Computed values

Within r²SCAN, Hf3Cu4Ge4 (space group Immm) is found to have a L* of 75, a colour parameter a* of -1, a CIE b* of -2 and a C* of 3.
MnCo3Ga4 (space group #123) was studied in r²SCAN, where its L* equals 74, its colour parameter a* equals 0.00, its CIE b* equals 4 and its C* equals 4.
Nb2Rh5Ga (space group #55) was studied in r²SCAN, where its L* equals 82, its colour parameter a* equals 1, its CIE b* equals -2 and its C* equals 2.
Within r²SCAN, AgIn2Ga2 (space group Ibam) is found to have a L* of 92, a colour parameter a* of 0.00, a CIE b* of 1 and a C* of 1.
Mg2ScS3 (space group P-3m1) was studied in r²SCAN, where its L* equals 42, its colour parameter a* equals -3, its CIE b* equals -10 and its C* equals 10.
Within r²SCAN, Mg4NiGa (space group #15) is found to have a L* of 87, a colour parameter a* of 1, a CIE b* of -1 and a C* of 1.
Within r²SCAN, La3Zn3Al (space group C2/m) is found to have a L* of 83, a colour parameter a* of -2, a CIE b* of 1 and a C* of 2.
pyrite-type CuS2 was studied in r2SCAN+rVV10, where its L* equals 42, its colour parameter a* equals -1, its CIE b* equals -29 and its C* equals 29.